Simulation summary

* uncovered (111) face of platinum, surface Pt atom (bonded to 9 Pt, and to Mo of the adsorbate; 0.1 Å below the adsorbate-free surface's top heavy atom) beside the adsorbed product of the step Mo(CO)6 → Mo(CO)5* + CO*, coverage 0.94 per nm²: RPBE ΔSCF on r2SCAN+rVV10 geometries (remark: its lab check passed, but had no case like this; the program warned about the relaxation's electronic state; the product may have lower forms) core-level Pt 4f7/2 binding energy (from the Fermi level, calibrated to one measured line) 71.22 eV, core-level Pt 4f7/2 binding-energy shift (relative to the substrate's own line) 0.16 eV